DFT results

With PBEsol, we obtain for CdTe in #216 (fully relaxed (111)[1-10] shear deformation) a shear stress (true) at 1.4% applied shear strain of 0.16 GPa, a shear stress (true) at 3.5% applied shear strain of 0.37 GPa, a shear stress (true) at 7% applied shear strain of 0.72 GPa, a shear stress (true) at 10.5% applied shear strain of 1.05 GPa, a shear stress (true) at 14% applied shear strain of 1.34 GPa and a shear stress (true) at 17.5% applied shear strain of 1.57 GPa.
Calculations on a substitutional Ru impurity at the Al site (Ru$_{Al}$) in In$_{3}$AlAs$_{4}$ in #215 (atomically ordered alloy) with r2SCAN+rVV10 with HSE06 band edges yield a highest stable charge state of 1 e and a lowest stable charge state of 0.00 e.
With r2SCAN+rVV10, we obtain for the reaction Cl* + H* → HCl(g) (recombinative desorption; both atoms leave one Ge atom) with both atoms from the first of two neighbouring top atoms that aren't dimerised (GeH-Cl and SnH-H) on 2×1-reconstructed Ge(001), otherwise H-terminated (lateral cell area of 2.56 nm²) (remark: this method missed its lab check on barriers) an activation barrier of 1.91 eV and a reverse reaction barrier relative to the adsorbed product state of 0.87 eV.
Calculations on the surface dissociation step Al(CH$_{3}$)Br* + * → Al(CH$_{3}$)* + Br* on Al/Sc-terminated Al$_{3}$Sc(111) with rev-vdW-DF2 yield an Al-Br bond length in the transition state (breaking bond) of 3.33 angstrom, an imaginary frequency of the transition state (magnitude, rigid slab) of 32 cm-1 and a zero-point vibrational energy correction to the forward reaction barrier of -0.01 eV.